Computed values

## post-reactive complex for WF6 + AlH3 → WHF5 + AlH2F (ligand exchange, gas phase), multiplicity: singlet
ωB97X-D3(BJ) results
W–F distance (bond broken in the reaction): 3.89 angstrom
tungsten-fluorine bond order from Mayer analysis for the bond that the reaction breaks: 0.00
Al–H distance (bond broken in the reaction): 3.39 angstrom
aluminum-hydrogen bond order from Mayer analysis for the bond that the reaction breaks: 0.00
r(W–H) for the bond made in the reaction: 1.69 angstrom
MBO(W–H) for the bond formed during the reaction: 0.91